DFT results

CoPt2Ni, film, in (100) orientation,, approximately 9 Å in thickness, {110}-oriented in the parent tetragonal frame, palladium in place of the outermost platinum | r²SCAN | work function φ: 4.74 eV
RbVBr3 in P63/mmc, (10-10) surface, 6.3 Å film | GGA-PBEsol | net magnetization: 0.60 μ_B/atom
Ba2CaRuO6 in Fm-3m, (1 1 0) face, 11.7 Å slab | vdW-DF2 (remark: not the ground state) | work function φ: 4.13 eV
Mo2Ru3Ni in P-6m2 | r²SCAN | DOS near EF (about ±0.4 eV): 1.015 states/eV per atom | near-EF spin polarization: -13.27 % | largest local magnetic moment (spin contribution): 0.621 μB
Hf5Zn in P4/mmm | HSE (remark: doubtful: it includes the strain energy of another functional's geometry) | formation energy: -0.02 eV per atom
ZrCd3 in Pm-3m, (1 1 1) face, 10.0 Å slab | HSE | work function φ: 3.94 eV
Sb4S3Te3 in P2/m | DFT-LDA (remark: doubtful: it includes the strain energy of another functional's geometry) | formation energy: -0.21 eV per atom
Ge2Si7C in Imm2 | DFT-LDA | theoretical occupied-unoccupied gap: 0.018 eV
Ti2In2N in C2/m | PET-OMAD-S (machine-learned potential) | cell volume per atom: 16.0 Å³/atom
double perovskite Sr2CuOsO6, (1 0 0) face, 8.0 Å slab | HISS (remark: doubtful: this k-mesh is coarse for a metal) | IP: 5.09 eV
TaNbMoMn in F-43m, (1 1 0) face, 6.6 Å slab | GGA-PBEsol | surface energy σ: 3.02 J/m^2
Pd5InSe in P4/mmm, Sc dopant on an In site (Sc_{In}), substitution level 1/4 | r²SCAN | a-axis lattice constant: 4.048 Å | c-axis length: 7.056 Å | mean distance between the dopant and its 12 nearest neighbours: 2.816 Å | change in cell volume per atom: -0.133 %
Ni2AgSn, (100) film, about 9 Å thick ({0001} on the underlying hexagonal axes), with Ge for the outermost Sn | HSE12 | work function φ: 4.59 eV
Ga3As2Sb in R3, neutral interstitial Sb (Sb_{i}), 24-atom simulation cell, with respect to the elemental phases | GGA-PBEsol | formation energy: 2.86 eV
Hf5In in P-62m, (10-10) face, 4.7 Å slab | HSE | theoretical band gap Eg: 0.00 eV
NbRh in Pmma, Au dopant on a Rh site (Au_{Rh}) (site 1 of 2), substitution level 1/12 | MS0 (remark: doubtful: it includes the strain energy of another functional's geometry) | ΔE_sub: 0.35 eV
Sc2RuAl3 in P63/mmc | mBEEF | DOS near EF (about ±0.4 eV): 0.568 states/eV per atom
BiAs3Se6 in P21/m, Sb dopant on a Se site (Sb_{Se}) (site 2 of 6), substitution level 1/24 | HSE (remark: doubtful) | theoretical largest energy gap near the Fermi level: 0.856 eV
Zr2PtGa2 in P4/mbm, (100) surface, 9.7 Å film | HSE (remark: doubtful: it includes the strain energy of another functional's geometry) | surface energy σ: 2.06 J/m^2
Ca3SiO5 in P63mc, Cl dopant on an O site (Cl_{O}) (site 3 of 3), substitution level 1/20 | OFR2 | net spin magnetic moment per cell: 1 μB | largest local magnetic moment (spin contribution): 0.120 μB
CdCN2 in R-3m, (10-10) face, 6.1 Å slab | WC | IP: 5.34 eV
CrIr in P-6m2, Pd dopant on an Ir site (Pd_{Ir}), substitution level 1/18 | r²SCAN | ΔE_sub: 1.03 eV
Mg6YAg4 in P-6m2, Li dopant on a Mg site (Li_{Mg}) (13-fold site), substitution level 1/18 | r²SCAN | DOS near EF (about ±0.4 eV): 0.400 states/eV per atom
Hf5SSe9 in P1, P substituting for Se (site 7 of 9), 1 in 18 | HSE06+D3(BJ) | theoretical largest energy gap near the Fermi level: 0.949 eV | theoretical occupied-unoccupied gap: 0.000 eV
Cr3NbTi2N6 in P3m1, neutral N vacancy (V_{N}) (site 3 of 6), 48-atom simulation cell, with respect to the elemental phases | SOGGA (remark: doubtful: it includes the strain energy of another functional's geometry) | formation energy: 2.26 eV
Mg3Y3IrPt2 in P-62m, (10-10) face, 18.9 Å slab | HISS | theoretical band gap Eg: 0.00 eV
Y8Ag2Ga in C2/m | r²SCAN | closest atom–atom distance: 2.857 Å
Ir2In3 in P-3m1 | GGA-PBEsol | formation energy: -0.11 eV per atom
Fe2PtAu in P4/mmm | r²SCAN (remark: doubtful: it includes the strain energy of another functional's geometry) | formation energy: -0.09 eV per atom
PbVAsO6 in P312, (11-20) face, 10.0 Å slab | GGA-PBEsol | IP: 6.97 eV
AgCu2 in P-3m1, (11-20) face, 6.7 Å slab | HSE (remark: doubtful: it includes the strain energy of another functional's geometry) | surface energy σ: 1.08 J/m^2
ScNb2B6 in P6/mmm | PBEsol+DMFT | theoretical band gap Eg: 0.00 eV